Task: estimate the r²SCAN+rVV10 result for an individual In atom on the (111) surface of Cu (remark: this method missed its lab check on barriers).
Answer: hopping diffusion barrier in the easiest direction 0.031 eV

Q: What does RPBE give for an individual N atom on the (111) surface of Ir (remark: the same calculation in r2SCAN+rVV10 missed its lab check on barriers)?
A: The hopping diffusion barrier in the easiest direction is 0.638 eV.

Q: What does RPBE give for a single adatom of Mo on Ta(110) with one quarter of its top-layer sites taken by Sn (remark: not checked against measurements; the added element's arrangement is assumed)?
A: The hopping diffusion barrier in the easiest direction is 1.558 eV and the barrier for exchange with a surface atom is 0.812 eV.

Q: What does r²SCAN+rVV10 give for a single Co adatom on Co(0001) with 25% of the surface-layer atoms replaced by Cu (remark: not checked against measurements; the added element's arrangement is assumed)?
A: The hopping diffusion barrier in the easiest direction is 0.471 eV.

Q: What does RPBE give for a single adatom of Mo on Ru(0001) with one quarter of its top-layer sites taken by Mn (remark: not checked against measurements; the added element's arrangement is assumed)?
A: The hopping diffusion barrier in the easiest direction is 0.954 eV.

Q: What does DFT (PBEsol) give for a single W atom adsorbed on monolayer MoS<sub>2</sub> (remark: the same calculation in r2SCAN+rVV10 missed its lab check on barriers; the adatom is metastable, as it's lower once it enters or rearranges the surface; it may sink or react before it hops; assumes that the spin changes freely along the path)?
A: The hopping diffusion barrier in the easiest direction is 0.916 eV.

Q: What does DFT (PBEsol) give for a single W adatom on W(110) with 25% of the surface-layer atoms replaced by Ru (remark: not checked against measurements; the added element's arrangement is assumed)?
A: The hopping diffusion barrier in the easiest direction is 1.330 eV.

Q: What does DFT (PBEsol) give for an isolated copper adatom on the (110) surface of molybdenum subjected to 1.5% tensile biaxial strain (remark: not checked against measurements)?
A: The hopping diffusion barrier in the easiest direction is 0.279 eV.

Q: What does rev-vdW-DF2 give for Ru/TiN(100) (single adatom, bare surface) (remark: the same calculation in r2SCAN+rVV10 missed its lab check on barriers)?
A: The hopping diffusion barrier in the easiest direction is 0.317 eV.

Q: What does r²SCAN+rVV10 give for a single Zn adatom on Si(111), with one CH3 on each top Si atom (remark: this method missed its lab check on barriers)?
A: The hopping diffusion barrier in the easiest direction is 0.006 eV.

Task: estimate the DFT (PBEsol) result for an individual N atom on the (0001) surface of Ti (remark: the same calculation in r2SCAN+rVV10 missed its lab check on barriers; the program warned about an electronic state).
Answer: hopping diffusion barrier in the easiest direction 0.475 eV